r2SCAN meta-GGA gives Ba₂Sb₂O₅ (space group Pnma) a magnetization M of 0.00 μB/atom.
r2SCAN meta-GGA gives TaYGe (space group P4/nmm) a mean atomic volume of 21.1 A^3/atom.
a search for hops corrected in HSE06 (with a learned potential, which alone relaxed some or all structures) gives thortveitite-type Sc₂Si₂O₇ (ion: Cu, by: interstitial, directions: 1) a HSE06 migration barrier of interstitial Cu along the lowest-energy path of 0.74 eV.
r2SCAN meta-GGA gives SnZnCu₂Te₃Se (space group Cm) a magnetization M of 0.00 μB/atom.
r2SCAN+U predicts that the VTiO₄(101) surface (space group C222₁) has an IP of 5.12 eV.
r2SCAN meta-GGA predicts that Ru₃Ta₂Pu (space group P4/mmm) has a magnetization M of 0.00 μB/atom.
r2SCAN+U gives Mn₃NiY₄O₁₂ (space group P-1) a K_0 of 184 GPa.
r2SCAN meta-GGA predicts that the (001) surface of La3AgSn3 (space group Cmcm) has a workfunction of 3.21 eV.
r2SCAN+D4 gives TeSe₂ (space group R-3m) a density ρ of 5.59 g/cm3 and an energy relative to the most stable decomposition products of 24 meV atom⁻¹.
r2SCAN, averaged at 300 K, over all directions predicts that Ga₂Sr₃O₆ (space group I4/mmm) has an average effective mass of holes of 1.24 m_e.
r2SCAN meta-GGA gives the TlY₃(211) surface (space group Pm-3m) a surface energy of 1.08 J/m^2.
r2SCAN+U gives TiCrPdO₆ (space group P4₂nm) a magnetization M of 0.22 μB/atom.
r2SCAN meta-GGA predicts that the (011) surface of ScNi6Zn6 (space group Immm) (no spin) has a surface energy of 1.63 J/m^2.
r2SCAN+rVV10 gives ZrBr2Cl2 (space group P2/c) a mean atomic volume of 30.2 A^3/atom.
HSE06 hybrid DFT gives MgSb₂Se₄ (space group C2/m) a calculated minimum vertical gap between the valence and conduction bands of 1.65 eV.
r2SCAN meta-GGA gives HfZrCu2Ga2 (space group Pmc21) a mean atomic volume of 16.1 A^3/atom.
r2SCAN meta-GGA predicts that PtS (space group P4₂/m) has a shear modulus G of 56 GPa and an E of 150 GPa.
HSE06 hybrid DFT gives Ti₃Sr₂O₈ (space group C2/m) a calculated minimum vertical gap between the valence and conduction bands of 4.67 eV and a calculated band gap including spin-orbit coupling of 4.49 eV.
HSE06 hybrid DFT gives GaScO₃ (space group R3c) a calculated bandgap energy of 5.72 eV.
the single-layer tool (HSE06, on r2SCAN+rVV10's structure) predicts that MgSb₂Te₄ (space group R-3m) has a HSE06 energy gap of a single layer in vacuum of 1.18 eV.
r2SCAN meta-GGA predicts that the Mg₇PbSb₈F₄₀(01-1) surface (space group P1) has a surface energy of 0.43 J/m^2.
DFT (PBEsol) predicts that TiAs₂ (space group Pnnm) has a K_0 of 119 GPa.
r2SCAN meta-GGA gives the (001) surface of LiMgAg3 (space group P4/mmm) (slab: large) an E_ads(O) from r2SCAN of -1.644 eV.
r2SCAN meta-GGA gives CoPrSbH (space group P4/nmm) a K_0 of 81 GPa.
r2SCAN meta-GGA predicts that the Al₂Zr(331) surface (space group Fd-3m) has a workfunction of 3.83 eV.
r2SCAN+rVV10 predicts that In₂CuY (space group I4/mmm) has a formation enthalpy of -0.46 eV per atom.
HSE06 hybrid DFT predicts that Sr₇Ag₈CdAs₈O₃₂ (space group Cm) has a calculated bandgap energy of 3.03 eV.
the study of adsorption in HSE06 (starting from r2SCAN+rVV10's structures) predicts that the InMg₂AgTe₄(102) surface (space group I-42m) (remark: at this coverage) has a HSE06-calculated hydrogen adsorption energy ΔE_H of 1.04 eV.
r2SCAN+U gives SnCu₂₄Ba₇O₃₂ (space group Fmm2) a largest site-resolved magnetic moment of 0.63 Bohr magnetons and a magnetization of 0.00 T.
r2SCAN+rVV10 gives Be₃SrO₄ (space group P-62c) a formation enthalpy of -3.03 eV per atom.
r2SCAN meta-GGA gives the Ag₁₉Cu₂₁(010) surface (space group P1) a surface energy of 1.19 J/m^2.
r2SCAN+rVV10 predicts that GaNaTe₂ (space group I-42d) has a formation enthalpy of -0.69 eV per atom.